Compound & Symmetry & System & Theory & Energy width of the frontier d-orbital band [eV] & Dominant hopping parameter t for the frontier d bands [eV] & Number of dimensions spanned by the strong hopping paths & Energy spread of the frontier d-orbital levels [eV] \\
\hline
V2O4·H2O & Fmm2 & bands: r2scan & DFT-r2SCAN & 1.59 & 0.164 & 2 & 0.00 \\